First-principles data

r2SCAN+rVV10 run on (111) surface of CaF2, ligand transfer F* + TiCl4 → Cl* + TiFCl3, which hands Cl to a top Ca atom (originally bonded to 7 F), periodic surface cell, 1.52 nm² in area finished: equilibrium length of the newly formed Cl-Ca bond in the optimized product structure = 2.81 Å
LC-ωPBE-D3(BJ)/SMD//B3LYP-D4 run on the aqueous cleavage of the Sn-O bond of Sn(OH)3-OZn(OH)(H2O)2 (a cluster model of an oxide of In, Ga, Zn or Sn, such as IGZO or ITO) by HF, 3 further explicit waters, etchant at 1 mol/L, a path on which the metal first binds the new group (remark: this method missed its lab check; includes the metal's uptake of water; the metal may hold too few waters; forms with a further bridge, which can be much lower, were left out) finished: first transition-state free energy referenced to the reactants at infinite separation (tin–fluorine bond formation, 25 °C) = -79.4 kJ/mol, Gibbs free energy change from the separated reactants to the bond-intact intermediate bearing a new non-water ligand on the metal center at 25 °C = -131.6 kJ/mol, free energy of the second transition state (Sn–O bond breaking) relative to the isolated reactants at 25 °C = -68.4 kJ/mol, relative Gibbs energy of the post-reaction complex (25 °C, separated reactants as zero) = -110.6 kJ/mol
PBE0-D3(BJ)/SMD//B3LYP-D4 run on the aqueous cleavage of the Si-N bond of Si(SiH3)3-NHSiH3 (a cluster model of silicon-rich nitride) by acid hydrolysis with H3O⁺, 3 further explicit waters, etchant at 1 mol/L, associative path (remark: this method missed its lab check; no saddle was found, so a constrained structure stands in for it) finished: first transition-state free energy referenced to the reactants at infinite separation (silicon–oxygen bond formation, 25 °C) = 46.1 kJ/mol
binary-encounter-Bethe (BEB) theory on G0W0 levels//ωB97X-D3(BJ) run on gaseous LaCp2(SH), name: bis(cyclopentadienyl)(sulfanyl)lanthanum (remark: not checked against measurements) finished: Maxwellian electron-impact ionization rate coefficient at Te = 2 eV = 1.9e-15 m³/s, Maxwellian electron-impact ionization rate coefficient at Te = 3 eV = 1.2e-14 m³/s, Maxwellian electron-impact ionization rate coefficient at Te = 5 eV = 6.3e-14 m³/s, Maxwellian electron-impact ionization rate coefficient at Te = 10 eV = 2.8e-13 m³/s